First-principles data

compound; space group; system; functional; remark; result
Ni (nickel); Fm3̄m, No. 225; (111) face, slab thickness = 9.9 Å; GGA-PBEsol; -; net magnetization 0.67 μB per atom
In₃P₂Sb; P3m1, No. 156; Te dopant on a P site (site 1 of 2), substitution level 1/8; LDA; doubtful; ΔE_sub 0.26 eV
NiCu₂Al₄; R3m, No. 160; -; GGA-PBE; -; "unit-cell edge length a 2.757 Å; lattice constant c 45.12 Å"
In5NP3As; Imm2; (010) surface, 8.2 Å film; GGA-PBEsol; -; valence band maximum below the vacuum level 4.92 eV
Zr2CN; R-3m; (11-20) surface, 9.8 Å film; WC; -; D(E) averaged from about 0.2 eV below to about 0.2 eV above E_F 0.396 states/eV per atom
AlTaO₄ (aluminum tantalate); C2/m, No. 12; (001) face, slab thickness = 12.3 Å; GGA-PBEsol; -; "mean nearest-neighbor separation 1.865 Å; film thickness measured between the outermost atomic centers 10.75 Å; shortest nearest-neighbor distance 1.794 Å"
FeCo₂Ni₂Pd₃; Pm, No. 6; -; GGA-PBEsol; -; "theoretical density 10.36 g/cc; mean nearest-neighbor separation 2.514 Å; unit-cell edge length a 5.259 Å; cell length b 2.623 Å; lattice constant c 7.094 Å; β (conventional cell) 90.14 degrees"
NbMoSSe₃; P3m1, No. 156; As dopant on a S site (next to 3 Nb), substitution level 1/6; PBE+D3(BJ); -; ΔE_sub 2.18 eV
hübnerite (manganese tungstate); -; (001) face, slab thickness = 5.0 Å; PET-OMat-S (machine-learned potential); -; surface energy per unit area 0.86 J/m2
PtNi₄Al₅; P4/mmm, No. 123; -; GGA-PBEsol; -; lowest zone-center optical phonon frequency (negative if imaginary) 69.37 cm^-1
ScCl₃ (scandium chloride); -; Te dopant on a Cl site in a sheet, substitution level 1/24; HSE; doubtful; electron affinity (EA) 5.25 eV
GaAl; Pm, No. 6; neutral Ga-site vacancy (next to 5 Al and 7 Ga), in the gallium-rich limit, using a cell of 32 atoms; GGA-PBEsol; -; formation energy 0.32 eV